DFT results

Mo₂SSe₃ (P2₁/m); PBE+D3(BJ); avg. interlayer spacing: 6.301 Å
TiSnS4 (C2/m); PBE+D3(BJ); avg. interlayer spacing: 5.585 Å
Hf₂TiSnS₈ (Cm); PBE+D3(BJ); avg. interlayer spacing: 5.725 Å
Bi₂O₂ClBr (P2₁/m); PBE+D3(BJ); avg. interlayer spacing: 7.737 Å
Ni₂P₂S₃Te₃ (Cm); rev-vdW-DF2; avg. interlayer spacing: 6.329 Å
Sn₂S₃Se (C2/m); r2SCAN+D3(BJ); avg. interlayer spacing: 6.058 Å
Bi₂Sb₂SeTe₅ (Pm); PBE+D3(BJ); avg. interlayer spacing: 9.981 Å
W₂S₃Se (P2/m); rev-vdW-DF2; avg. interlayer spacing: 6.304 Å
SnGeS₄ (P2/m); PBE+D3(BJ); avg. interlayer spacing: 5.769 Å
BiSbSeTe₂ (P2/m); r2SCAN+D3(BJ); avg. interlayer spacing: 10.21 Å
Bi₄Se₃Te₃ (P2/m); PBE+D3(BJ); avg. interlayer spacing: 9.791 Å
InGa₃Se₂S₂ (Pm); PBE+D3(BJ); avg. interlayer spacing: 7.982 Å
NbMo₂S₃Se₃ (Cm); PBE+D3(BJ); avg. interlayer spacing: 6.033 Å
HfVSe₄ (P2/m); PBE+D3(BJ); avg. interlayer spacing: 5.923 Å
NbSnS₄ (P2/m); PBE+D3(BJ); avg. interlayer spacing: 5.602 Å
SnGeBi₄S₈ (C2/m); rVV10; avg. interlayer spacing: 12.59 Å